[r²SCAN] Li6MgTiN4 (P-43m): crystallographic density Dx = 2.51 g/cm3, energy above the convex hull of competing phases = 60 meV/atom, atomisation energy per atom = 3.80 eV atom⁻¹
[r²SCAN] tetragonal BaAuGe₃ (I4mm, no. 107): bulk resistivity at room temperature = 20.2 uOhm cm
[r²SCAN] trigonal TlZn₂SbTe₄ (P-3m1, no. 164): high-frequency dielectric constant = 13.60
[GGA-PBEsol] tetragonal MgNi₂P₂ (I4/mmm, no. 139): minimum eigenvalue of the electron-phonon resistivity tensor ρe-ph at 300 K = 10.98 uOhm cm, electrical resistivity anisotropy ratio (max/min) = 1.83, ρph(77 K) from Ziman's resistivity formula = 2.28 uOhm cm, phonon-limited (1/ρ)(dρ/dT) at T = 300 K = 0.38 % per K, Drude transport lifetime τtr at T = 300 K = 12.2 fs, Drude plasma frequency ωp from PBEsol = 5.06 eV
[optB86b-vdW] tetragonal K₂MgCl₄ (I4/mmm, no. 139): crystallographic density Dx = 2.16 g/cm3, energy above the convex hull of competing phases = 17 meV/atom
[r2SCAN+rVV10] Cd(OH)2 (P-3m1): effective mass of electrons = 0.34 mₑ
[r²SCAN] orthorhombic Zn₂NF (Pmc2₁, no. 26): lowest direct bandgap of the r²SCAN bands used as model input = 1.68 eV
[PBEsol with the coupling to phonons] hexagonal YRhSn (P-62m, no. 189): electronic specific heat coefficient γ = 6.55 mJ/(mol K²)